First-principles data

crystal, space group, system, theory, remark, result
Pd2CuSn4, R-3m, at 3 GPa, PET-OMAD-S (machine-learned potential), -, lowest optical phonon at the zone centre (negative if imaginary) 61.49 cm⁻¹
ordered Mg0.4Cd0.6Se, "R-3m, no. 166", +3.6% shear strain between [1-100] and [11-20], hybrid DFT (HSE06), -, lowest optical phonon at the zone centre (negative if imaginary) 34.52 cm⁻¹
bismuth oxyfluoride, "P3m1, no. 156", -, SevenNet-l3i5+D3(BJ) (machine-learned potential), -, lowest optical phonon at the zone centre (negative if imaginary) 106.3 cm⁻¹
tetragonal TaNi3, -, -1.2% biaxial strain in the (001) plane, PET-OMat-S (machine-learned potential), -, lowest optical phonon at the zone centre (negative if imaginary) 153.8 cm⁻¹
Ba2RuZnO6, "Fm-3m, no. 225", -1% uniaxial strain along [111], DFT (PBEsol), not the ground state, lowest optical phonon at the zone centre (negative if imaginary) 111.2 cm⁻¹
TiRuCN, "I-4m2, no. 119", -, PET-MAD-S 1.6 (machine-learned potential), -, lowest optical phonon at the zone centre (negative if imaginary) -62.66 cm⁻¹
MgHg3Te4, P-43m, -, DFT (r2SCAN), -, lowest optical phonon at the zone centre (negative if imaginary) 14.27 cm⁻¹; mean lattice thermal conductivity at 300 K 0.912 W/(m K); mean lattice thermal conductivity at 300 K with a single isotope of each element 0.913 W/(m K)
Hg3SeTe2, "I-4m2, no. 119", -, DFT (r2SCAN), -, lowest optical phonon at the zone centre (negative if imaginary) 15.17 cm⁻¹